DFT results

## Sn$_4$GeS$_4$Se$_6$ (space group P3m1)
r²SCAN results
remark: doubtful: the gap is so narrow that the bands may be inverted
hole mass (harmonic mean over directions): 0.549 m_e

## Mg$_3$Sn$_2$ZnO$_6$ (space group P4mm), P = 1.5 GPa
r²SCAN results
hole mass (harmonic mean over directions): 1.991 m_e

## SbAs3Se6 (space group P21/m)
r2SCAN+D3(BJ) results
hole mass (harmonic mean over directions): 0.503 m_e

## KTlGe2H6 (space group Pm)
PBEsol results
hole mass (harmonic mean over directions): 0.985 m_e
shear modulus (Hill average): 5.95 GPa
Young's modulus (Hill average): 15.47 GPa
Poisson's ratio (Hill average): 0.300
longitudinal speed of sound in a polycrystal: 2.246 km/s

## thiophosphoryl trifluoride (PSF$_3$) (space group Pmn2$_1$), P = 4 GPa
r2SCAN+D3(BJ) results
hole mass (harmonic mean over directions): 1.495 m_e

## indium disilicate (In$_2$Si$_2$O$_7$) (space group P2$_1$/m)
r²SCAN results
remark: doubtful
hole mass (harmonic mean over directions): 3.711 m_e

## C$_4$H$_9$NO$_4$Se (space group Pc), P = 1 GPa
r²SCAN results
hole mass (harmonic mean over directions): 2.021 m_e

## InAl4P2As3 (space group Imm2)
r²SCAN results
hole mass (harmonic mean over directions): 0.387 m_e

## InAl$_3$B$_2$N$_6$ (space group P3m1), P = 10 GPa
r²SCAN results
hole mass (harmonic mean over directions): 0.977 m_e

## CaAgTeBr (space group R-3m)
r2SCAN+D3(BJ) results
hole mass (harmonic mean over directions): 0.562 m_e

## Ba4PbO5 (space group I4/m)
r²SCAN results
remark: doubtful
hole mass (harmonic mean over directions): 0.856 m_e

## trigonal Se (space group P3121), +4.5% uniaxial strain along [11-20]
LDA results
remark: doubtful: it relaxed to a cell whose proportions differ from the given one's by over 8%
hole mass (harmonic mean over directions): 0.177 m_e
energy relative to the unstrained cell: 3.697 meV/atom
uniaxial stress, positive in tension: 1.057 GPa
measured: unstrained Se (trigonal, P3121): hole mass 1.4 m_e (density-of-states)

## C$_{10}$H$_{12}$O$_8$ (space group P$\bar{1}$), P = 2 GPa
r2SCAN+D3(BJ) results
remark: doubtful
hole mass (harmonic mean over directions): 4.414 m_e

## In$_2$Se$_5$ (space group Cc), -1% axial strain in the [100] direction
r2SCAN+D3(BJ) results
hole mass (harmonic mean over directions): 1.171 m_e
energy relative to the unstrained cell: 0.463 meV/atom
uniaxial stress, positive in tension: -0.507 GPa

## C$_6$H$_6$S$_6$ (space group P2$_1$/c), P = 3 GPa
rVV10 results
remark: doubtful
hole mass (harmonic mean over directions): 3.506 m_e

## Cs$_2$AgRhCl$_6$ (space group Fm$\bar{3}$m)
r²SCAN results
hole mass (harmonic mean over directions): 3.185 m_e

## hexagonal zinc telluride (space group P6$_3$mc), ε$_{biax}$ = +3% in the (11$\bar{2}$0) plane, all other strains zero
TASK results
hole mass (harmonic mean over directions): 0.333 m_e
measured: unstrained ZnTe (zinc blende, F-43m): hole mass 0.6 m_e (single value)

## B$_2$Al$_4$As$_5$P (space group P3m1)
TASK results
hole mass (harmonic mean over directions): 0.298 m_e

## Mg$_6$SnO$_8$ (space group Fm$\bar{3}$m), under biaxial strain of +1.5% in the (001) plane
HSE06 results
remark: doubtful
hole mass (harmonic mean over directions): 1.502 m_e

## SnCdS$_2$ (space group P$\bar{3}$m1)
r²SCAN results
hole mass (harmonic mean over directions): 0.504 m_e
shear modulus (Hill average): 26.65 GPa
Young's modulus (Hill average): 70.76 GPa
elastic constant C11: 101.2 GPa
elastic constant C12: 47.80 GPa

## Ga4SiC4 (space group P63mc)
TASK results
hole mass (harmonic mean over directions): 0.546 m_e

## LaGaB$_2$O$_6$ (space group R$\bar{3}$), at the lattice parameters of YGaB$_2$O$_6$
HSE06 results
remark: doubtful
hole mass (harmonic mean over directions): 2.123 m_e

## MgCu$_2$TiTe$_4$ (space group I$\bar{4}$)
HSE06 results
remark: doubtful
hole mass (harmonic mean over directions): 0.830 m_e

## Lu2Si2O7 (space group C2/m)
WC results
hole mass (harmonic mean over directions): 2.671 m_e